Formula, Symmetry, Case, experiment, Method, Remark, Result
BaSr₂Cu, #160, "substitutional K impurity at the Sr site (site 2 of 2), 1 out of 14", -, HSEsol, -, density of states within about 0.4 eV of the Fermi energy 0.859 states/eV per atom
(0001) MgPd₄Sn₂ surface, #166, 14.5 Å thick film, -, HISS, -, workfunction 4.42 eV
Cs₂InBr₄Cl, #107, -, -, DFT-PBEsol, doubtful, directional harmonic mean hole mass ⟨1/m_h*⟩⁻¹ 1.397 m₀
Sc3P, Pnma, -, -, DFT-r2SCAN, -, ΔH_f -0.92 eV per atom
LaPd9In2, P4/mmm, "Cd substituting for In, 1 in 4", -, DFT-HSE06, -, ΔE_sub 0.99 eV
BaMgBiF, #129, "substitutional Ag impurity at the Mg site, 1 out of 8", -, DFT-PBEsol, -, largest local spin magnetic moment μ_spin 0.096 μ_B
IrPt2Sn4, R-3m, "(10-11) surface, 10.9 Å film", -, DFT-HSE06, -, density of states within about 0.2 eV of the Fermi energy 0.374 states/eV per atom
Mg₆La₂Ge₃, -, "thin film exposing the (101̄0) face, ~7 Å thick, indexed on the ordered crystal's axes", -, DFT-PBEsol, -, workfunction 3.74 eV
YbAu3, Pmmn, "(100) surface, 7.4 Å film", -, DFT-r2SCAN, -, calculated band-gap energy 0.00 eV
(110) La₄Ag₃Cu surface, #123, 7.8 Å thick film, -, DFT-r2SCAN, -, E_surf 0.84 J/m2
Fe₃PtNi₁₂, #47, "neutral Fe on the Ni site (site 4 of 5), supercell of 32 atoms", -, PBEsol+DMFT, -, maximum long-time d-shell magnetic moment in the paramagnetic phase 2.526 μ_B; largest instantaneous d-shell magnetic moment 2.751 μ_B
hexagonal InN, -, -, "band gap 0.7 eV (300 K, direct)", DFT-HSE06, -, calculated largest spacing between adjacent energy levels near the Fermi level 0.692 eV; calculated HOMO-LUMO gap 0.692 eV
Ca3N2, P-3m1, "(11-20) surface, 5.8 Å film", -, r²SCAN+rVV10, -, EA 2.25 eV
(110) MoMn₂Ga surface, #123, 8.4 Å thick film, -, SevenNet-0 (machine-learned potential), -, E_surf 1.80 J/m2
fct CoPt, -, "substitutional As impurity at the Pt site, 1 out of 16", -, DFT-PBEsol, -, ΔE_sub 0.41 eV
Cd₄Zn₄S₅Te₃, #156, "neutral Te vacancy defect (next to 1 Cd and 3 Zn), supercell of 48 atoms", -, DFT-HSE06, -, average outward movement of the atoms coordinating the defect site -0.406 Å; maximum host-atom displacement Δr_max 0.816 Å
KLiRhF₆, #149, -, -, DFT-r2SCAN, -, calculated band-gap energy 0.38 eV
Cr₆InSi, #200, "neutral Si on the In site, supercell of 32 atoms", -, DFT-r2SCAN, -, density of states within about 0.4 eV of the Fermi energy 0.711 states/eV per atom
(112̄0) KScSe₂ surface, #166, 3.9 Å thick film, -, DFT-r2SCAN, -, E_vac − E_VBM 5.39 eV
SnTeS₄, #12, "two-dimensional crystal, 1L", -, r²SCAN+D3(BJ), -, electron effective mass m* 0.44 m₀
SrNi4O8, R-3m, "Ge substituting for O (site 2 of 2), 1 in 16", -, r²SCAN+rVV10, "doubtful: the moment doesn't fit the electron count, so bands are partly filled on this k-mesh", net spin magnetisation per cell 5.317 μ_B; largest local spin magnetic moment μ_spin 1.306 μ_B
Cs₂AgFeCl₆, #225, -, -, DFT-PBEsol, not the ground state, net spin moment 0.47 μB per atom
(100) alpha-VIr surface, -, 5.8 Å thick film, -, DFT-r2SCAN, -, workfunction 4.59 eV
(110) TlCuZrSe₃ surface, #63, 7.4 Å thick film, -, DFT-HSE06, -, E_vac − E_VBM 5.65 eV